Computed values

According to PET-MAD-S 1.6 (machine-learned potential), Ag2CdSnSe2Te2 [Fmm2] (remark: without LO-TO splitting) has a highest Γ-point phonon frequency of 199 1/cm.
According to LDA, TiSTe [P-3m1] (-4.5% biaxial strain in the (0001) plane) (remark: without LO-TO splitting) has a highest Γ-point phonon frequency of 411 1/cm.
According to r²SCAN, Mg<sub>2</sub>CdZn<sub>3</sub>Te<sub>6</sub> [P3m1] (+1.6% biaxial strain in the (0001) plane) (remark: without LO-TO splitting) has a highest Γ-point phonon frequency of 282 1/cm.
Experiment gives TiO2 (rutile, P42/mnm) a highest zone-centre phonon of 826 cm⁻¹ (B2g, highest Raman-active mode). At the r²SCAN level, TiO<sub>2</sub> [Pnma] (remark: without LO-TO splitting) shows a highest Γ-point phonon frequency of 723 1/cm.
At the HSE06 level, AgAuIn2Bi2 [F222] (remark: doubtful: it relaxed to a cell whose proportions differ from the given one's by over 8%; without LO-TO splitting) shows a highest Γ-point phonon frequency of 142 1/cm.
According to AM05, ZrIn2Al [I-4m2] (remark: without LO-TO splitting) has a highest Γ-point phonon frequency of 224 1/cm.
According to PET-OMat-S (machine-learned potential), Na3AuTe2 [R-3c] (remark: without LO-TO splitting) has a highest Γ-point phonon frequency of 191 1/cm.
At the LDA level, Sc<sub>3</sub>Pb [P6<sub>3</sub>/mmc] (remark: without LO-TO splitting) shows a highest Γ-point phonon frequency of 242 1/cm.
According to r²SCAN, MgY<sub>2</sub>SiO<sub>6</sub> [R-3] (remark: without LO-TO splitting) has a highest Γ-point phonon frequency of 785 1/cm.
According to PBEsol, Ga<sub>4</sub>AlN<sub>5</sub> [R3m] (remark: without LO-TO splitting) has a highest Γ-point phonon frequency of 772 1/cm.
At the rVV10 level, Zr<sub>2</sub>TaSe<sub>4</sub>Te<sub>2</sub> [C2/m] (remark: without LO-TO splitting) shows a highest Γ-point phonon frequency of 233 1/cm.
According to PET-OMAD-S (machine-learned potential), SrCaAuBi [F-43m] (remark: without LO-TO splitting) has a highest Γ-point phonon frequency of 150 1/cm.
At the PBEsol level, NiAuSn [I4/mmm] (+1.5% uniaxial strain along [100], other dimensions held) (remark: without LO-TO splitting) shows a highest Γ-point phonon frequency of 199 1/cm.
According to HSE06, Cs<sub>2</sub>GeP<sub>2</sub> [Ibam] (-3.6% biaxial strain in the (100) plane) (remark: without LO-TO splitting) has a highest Γ-point phonon frequency of 382 1/cm.
According to MACE-MPA-0 (machine-learned potential), RbCu<sub>2</sub>VS<sub>4</sub> [Ama2] (remark: without LO-TO splitting) has a highest Γ-point phonon frequency of 438 1/cm.
At the PBEsol level, NiFe3 [Pmmm] (remark: doubtful; without LO-TO splitting) shows a highest Γ-point phonon frequency of 289 1/cm.
According to PBEsol, GaAl<sub>3</sub>AsSb<sub>3</sub> [P3m1] (-1.2% uniaxial strain along [0001]) (remark: without LO-TO splitting) has a highest Γ-point phonon frequency of 353 1/cm.
According to PBEsol, VTi<sub>2</sub>SiC<sub>4</sub> [P3m1] (-1% uniaxial strain along [11-20]) (remark: without LO-TO splitting) has a highest Γ-point phonon frequency of 779 1/cm.
According to PBEsol, Sr3Ga4 [Immm] (remark: without LO-TO splitting) has a highest Γ-point phonon frequency of 205 1/cm.
According to PBEsol, CaPdAlSi<sub>2</sub> [I-4m2] (remark: without LO-TO splitting) has a highest Γ-point phonon frequency of 449 1/cm.
According to rVV10, HfTiSe<sub>2</sub>Te<sub>2</sub> [P2/m] (remark: without LO-TO splitting) has a highest Γ-point phonon frequency of 231 1/cm.
According to r²SCAN, HfTi2AlB [P4/mmm] (remark: without LO-TO splitting) has a highest Γ-point phonon frequency of 695 1/cm.
At the r²SCAN level, Na2TlTaSe4 [I-42m] (remark: without LO-TO splitting) shows a highest Γ-point phonon frequency of 270 1/cm.
At the PBEsol level, Cu<sub>2</sub>HgSnSe<sub>2</sub>Te<sub>2</sub> [Fmm2] (-0.5% uniaxial strain along [010]) (remark: without LO-TO splitting) shows a highest Γ-point phonon frequency of 205 1/cm.
According to r²SCAN, GeSe<sub>2</sub> [I-42d] (+1.5% biaxial strain in the (110) plane) (remark: without LO-TO splitting) has a highest Γ-point phonon frequency of 292 1/cm.
At the PBEsol level, MgY<sub>3</sub>C [Pm-3m] (remark: without LO-TO splitting) shows a highest Γ-point phonon frequency of 246 1/cm.
At the r²SCAN level, CaPtGe [Imm2] (at 3 GPa) (remark: without LO-TO splitting) shows a highest Γ-point phonon frequency of 247 1/cm.
According to HSE06+D3, HgB<sub>2</sub>C<sub>8</sub>N<sub>8</sub> [P-3m1] (remark: without LO-TO splitting) has a highest Γ-point phonon frequency of 2419 1/cm.
According to r²SCAN, CrMo<sub>2</sub>Co<sub>6</sub>Zn<sub>3</sub> [Cmmm] (on the lattice of CrMo2Ir6Zn3) (remark: without LO-TO splitting) has a highest Γ-point phonon frequency of 232 1/cm.
According to r²SCAN, RbB<sub>3</sub>S<sub>5</sub> [P1] (remark: without LO-TO splitting) has a highest Γ-point phonon frequency of 963 1/cm.
According to PET-OMAD-S (machine-learned potential), YSi<sub>2</sub>TaO<sub>8</sub> [I-4m2] (remark: without LO-TO splitting) has a highest Γ-point phonon frequency of 1042 1/cm.
According to MACE-MPA-0 (machine-learned potential), Zr<sub>5</sub>Ru<sub>3</sub> [P4/mmm] (remark: without LO-TO splitting) has a highest Γ-point phonon frequency of 221 1/cm.